When Pt2NbTaS6Se2 [Cm, monoclinic] is calculated with PBEsol+DMFT, the largest lasting magnetic moment of any d shell in the paramagnetic regime is 0.194 μB, the largest instantaneous d-shell magnetic moment is 1.677 μB and the ratio of the quasiparticle effective mass to the band mass is 1.053.
When VMnAl2 [F-43m] (-3% uniaxial strain along [110], other dimensions held) is calculated with DFT (PBEsol), the strain-induced change in total energy is 10.86 meV per atom and the stress along the uniaxial loading direction (positive for tension) is -9.618 GPa.
We ran DFT (PBEsol) on MnInSn [Pmmm] and found that its mean atomic volume is 20.6 Å³ per atom.
When Ga5BP6 [Pmm2, orthorhombic] is calculated with r2SCAN+D3(BJ)-ATM, the theoretical minimum direct band gap is 1.198 eV.
We ran TM on CuZn3Te4 [P-43m] (+1% biaxial strain in the (110) plane) and found that its mean density of states in a window of roughly ±0.2 eV centred on EF is 0.516 states/eV per atom.
We ran HSE03 on AgAuCuLa [R3m, rhombohedral] and found that its mean atomic volume is 22.1 Å³ per atom.
When Sn2GaMgBa [I-4m2, tetragonal] is calculated with DFT (PBEsol), the mean density of states in a window of roughly ±0.2 eV centred on EF is 0.437 states/eV per atom, the G_VRH is 10.40 GPa, the polycrystalline Young's modulus (Hill) is 28.78 GPa, the C11 is 53.94 GPa, the C12 is 32.07 GPa and the C13 is 35.96 GPa.
When Pt3Cu [I4/mmm] is calculated with DFT (PBEsol), the mean atomic volume is 14.2 Å³ per atom.
We ran SevenNet-l3i5 (machine-learned potential) on VNbCN [R-3m] and found that its lowest Γ-point phonon frequency excluding acoustic modes (imaginary reported as negative) is -174.5 cm^-1.
When Cd4S2SeTe [I-42m] is calculated with DFT (r2SCAN), the ΔEf is -0.72 eV per atom.
When ZrMgNa2Se4 [P2/m, monoclinic] ((010) in-plane biaxial strain of +1%) is calculated with DFT (r2SCAN), the first-shell Se bond distance (max.) is 3.062 Å and the (010) out-of-plane strain is -0.477 %.
We ran DFT (PBEsol) on Ag3CuNb2 [P-6m2, hexagonal] and found that its mean density of states in a window of roughly ±0.4 eV centred on EF is 0.392 states/eV per atom, its G_VRH is 72.87 GPa, its polycrystalline Young's modulus (Hill) is 190.5 GPa, its largest normal-mode wavenumber at the simulation cell's Brillouin-zone center is 231.8 cm^-1, its energy relative to the composition-weighted average of NbCu2 and NbAg2 in their P6/mmm forms is 34.53 meV per atom and its ν_VRH is 0.307.